DFT (r2SCAN) predicts that a (100)-oriented surface of dinickel silicide (Ni2Si) (space group P4/nmm) (film 5.1 angstroms in thickness) has a surface energy of 2.1 J/m^2. DFT-LDA predicts that the (010) surface of Pb4S3Se (space group P21/m) (8.4 Å film) (remark: doubtful: it includes the strain energy of another functional's geometry) has a surface energy of 0.4 J/m^2.